First-principles data

We ran transition-state theory on r2SCAN+rVV10 on one H2O molecule in CaMgSi2O6 in the amorphous state (at one cell's bottleneck, in a ring of 4 Ca, 1 Si and 5 O atoms, centred 1.83 Å from the nearest atom of the undisturbed glass, closest contact H to O 1.47 Å) (remark: not checked against measurements; a learned potential made the glass; bonds of the glass change; for the intact gas, which may also react with the glass; uncertain by an order of magnitude or more; a real film may be far more permeable) and found that its log10 of that cell's dilute-gas permeability in mol/(m s Pa) at 200 °C is -20.0, its log10 of that cell's dilute-gas permeability in mol/(m s Pa) at 400 °C is -18.9 and its log10 of that cell's dilute-gas permeability in mol/(m s Pa) at 900 °C is -17.7.
When polar orthorhombic (Pca21) ZrO2 with Er on 6.25% of the cation sites and compensating vacancies on 1.56% of the O sites ((001) film at +2% biaxial strain, one quasi-random Zr30Er2O63 cell, lowest unconstrained path found for polarization reversal in 32 formula units) is calculated with r²SCAN (remark: not checked against measurements; the path passes a structure below both polar states; its saddle is one of uniform reversal), the energy barrier to polarisation reversal, ΔE_b is 7.3 meV per formula unit.
When diffusion of B along the fcc Cu Σ5 (210)[001] symmetric tilt GB is calculated with GGA-PBEsol (remark: the same calculation in r2SCAN missed its lab check), the diffusion activation energy along [001], including any defect formation is 1.07 eV.
When a K dopant on a Ga site in β-Ga2O3 (charge state -2, at the Ga site coordinated by 6 O at 1.94–2.07 Å) is calculated with r²SCAN, the q_Bader(Ga) for one atom 3.3 Å from the defect center (lower of 2 distinct values at this distance) is 1.90 e, the mean Bader charge on the 2 Ga atoms in the higher-valued of 2 groups at 3.3 Å from the defect centre is 2.00 e and the Ga Bader charge (mean of 2 atoms, 3.4 Å from defect centre) is 1.91 e.